First-principles data

At the rev-vdW-DF2//r2SCAN+rVV10 level, the etch step (*Si)2SiF2 + F(g) → (*Si)SiF3 + *Si• (F• breaking the Si-Si back bond; once the site has reacted with 1 HF) on Si(100)-(2×1) surface with every surface dimer terminated by one H per atom (1.18 nm² slab cell) (remark: not checked against measurements; the path was followed in a higher electronic state) shows an energy change from the separated reactants to the product of -4.10 eV.

At the r2SCAN+rVV10//rev-vdW-DF2 level, SiHCH3* dissociation into CH3* and SiH* on the Co/Si-terminated CoSi(100) surface (remark: the same calculation in rev-vdW-DF2 missed its lab check; the slab's lower magnetic state isn't used) shows an E_TS − E_IS, with the adsorbed reactant as initial state of 1.11 eV.

According to transition-state theory on r2SCAN+rVV10, the reaction O-H* + IMe → O* and (IMe·H)* (IMe = 1,3-dimethylimidazol-2-ylidene) on a-SiO2 with an OH site density of 4.1 sites/nm² (1.45 nm² supercell, gas pressure 10 Pa) (remark: this method missed its lab check on sticking probabilities; no saddle was found; one patch of a glass that a learned potential made; the reference surface relaxed to a lower form; the slab has a lower form) has a log₁₀ of the forward reaction rate per surface site (s⁻¹) at 250 °C, back reaction ignored of 4.4.

At the DFT (r2SCAN) level, aluminum-site arsenic in alpha-aluminium oxide (zero net charge) shows a shortest As–O distance around As (×3) of 2.02 Å, a force constant k of the As–O stretch (3 nearest O atoms) of 3.3 eV/Å², an As–O distance (4th to 6th nearest O atoms) of 2.14 Å and a radial spring constant between arsenic and the 4th to 6th closest oxygen atoms of 1.4 eV/Å².